Calculated properties

Within PBE, AuAl5S8 in #216 is found to have a ΔHf of -0.93 eV/atom.

GaAlAsSb in #6 was studied in WC, where its ΔHf equals -0.23 eV/atom.

Within rev-vdW-DF2, zinc metastannate in #160 is found to have a ΔHf of -1.55 eV/atom.

Within SCAN, Nb5As4 in #87 (remark: doubtful: it includes the strain energy of another functional's geometry) is found to have a ΔHf of -0.69 eV/atom.

Within LDA, ordered In0.25Al0.75As in #38 (remark: doubtful: it includes the strain energy of another functional's geometry) is found to have a ΔHf of -0.39 eV/atom.

Within MACE-MPA-0 (machine-learned potential), Hf5NbC3N3 in #156 is found to have a ΔHf of -1.37 eV/atom.

ordered W0.5Mo0.5O3 in #4 was studied in PBEsol, where its ΔHf equals -2.12 eV/atom.

Fe4Co3Pd in #123 was studied in MACE-MPA-0 (machine-learned potential), where its ΔHf equals -0.02 eV/atom.

Within PW91, V6SbN2 in P312 is found to have a ΔHf of -0.28 eV/atom.

In2S2Te in #139 was studied in PBE, where its ΔHf equals -0.04 eV/atom.

InGa3Al2P6 in #8 was studied in PBE, where its ΔHf equals -0.44 eV/atom.

Within PBE, 3C-silicon carbide in #216 is found to have a ΔHf of -0.27 eV/atom. In experiments on it, the formation enthalpy is -65.3 kJ/mol, or -0.338 eV/atom (β, cubic, 298 K).